{"compound": "monoclinic cesium dititanate", "space_group": "C2/m", "method": "r2SCAN+U+rVV10", "energy of formation [eV/atom]": -2.90}